First-principles data

RPBE//rev-vdW-DF2 run on CH2C(C)CCCH on the (10-15) surface of ruthenium (remark: the same calculation in rev-vdW-DF2 missed its lab check) finished: formation energy (against CH4(g) and H2(g)) = 7.98 eV